Q: What does DD-RSH-CAM give for rhombohedral K4ZnSb2 (space group R-3m)?
A: The theoretical band gap is 1.86 eV.

Task: estimate the LDA result for tetragonal InSn (space group P4/mmm) (-2% axial strain in the [100] direction).
Answer: theoretical band gap 0.00 eV
Measurements on unstrained InSn (phase not stated) find a band gap of 0 eV (a metal, no gap).

Q: What does HSE give for tetragonal K2SeO4 (space group I4/mmm)?
A: The theoretical band gap is 1.68 eV.

Q: What does TASK give for tetragonal Mg2PAt (space group I-42d)?
A: The theoretical band gap is 3.65 eV.

Q: What does PBE0+SOC give for rhombohedral In2Al5As4P3 (space group R3m) ((0001) in-plane biaxial strain of +1%, no out-of-plane cell relaxation)?
A: The theoretical band gap is 2.23 eV.

Q: What does GAM give for monoclinic LiCdAlTe3 (space group Cm)?
A: The theoretical band gap is 1.15 eV.

Q: What does HSE give for rhombohedral CaBi2O4 (space group R-3m)?
A: The theoretical band gap is 3.20 eV.

Task: estimate the HSE result for cubic AlHfIr2 (space group Fm-3m).
Answer: theoretical band gap 0.00 eV